First-principles data

dissociation of adsorbed SiH₃Cl into adsorbed SiH₂Cl and adsorbed H on the Si-terminated (011) surface of PtSi (b < a < c setting) precovered with 15.8 Si per nm², 1.58 nm² cell by rev-vdW-DF2 (remark: this method missed its lab check on clean surfaces' barriers; the search may have missed a lower arrangement of the layer) -> activation energy from the adsorbed reactant 0.58 eV, ETS − E(gas-phase reactant) 0.20 eV
the reaction Al(CH3)2Cl* → Al(CH3)Cl* + CH3* on Al/Ni-terminated NiAl(110) precovered with 8.5 CO per nm², 0.94 nm² cell by optB88-vdW//rev-vdW-DF2 (remark: the same calculation in rev-vdW-DF2 missed its lab check on clean surfaces' barriers; the barrier may be too high, as the path starts above the reactants' lowest state) -> activation energy from the adsorbed reactant 0.72 eV
decomposition of adsorbed SiHOC(CF₃)(CHC(CF₃)(O)) to adsorbed hfac and SiH on Rh(100), hfac: hexafluoroacetylacetonate by r²SCAN+rVV10//rev-vdW-DF2 (remark: the same calculation in rev-vdW-DF2 missed its lab check) -> activation energy from the adsorbed reactant 0.42 eV
the reaction TiCpCl3* → TiCl3* + (Cp)* on Si-terminated C54-TiSi2(111) precovered with 7.3 CH3 per nm², 1.36 nm² cell by RPBE//rev-vdW-DF2 (remark: the surface itself rearranges; the layer rearranges into a lower form than its reference; counts from the reactant's rearranged layer; the top may be too high, as its layer is in a higher form than the reactant's; may include a further rebuilding of the surface; only an estimate, as no saddle converged; the reactant is unbound in this method, so this means little) -> activation energy from the adsorbed reactant 3.85 eV